DFT results

| Compound | Symmetry | Method | Superconducting temperature by anisotropic Eliashberg theory in r2SCAN [K] |
|---|---|---|---|
| Nb4ErC5 | R-3m | anisotropic Eliashberg theory in r2SCAN | 16.6 |
| LiTc3Pd2 | P-6m2 | anisotropic Eliashberg theory in r2SCAN | 15.9 |
| Ba3SrSn3Si | Amm2 | anisotropic Eliashberg theory in r2SCAN | 0.0 |
| Sc4TbS5 | R-3m | anisotropic Eliashberg theory in r2SCAN | 8.1 |